Within r²SCAN+rVV10, Mg substituting for Zn (site 3 of 3) in Zn2SiO4-V in Imma (1 in 8) is found to have a calculated largest spacing between adjacent energy levels near the Fermi level of 3.264 eV and a calculated E_gap (HOMO-LUMO) of 3.264 eV. As measured, undoped Zn2SiO4 (willemite, R-3) has a band gap of 5.4 eV.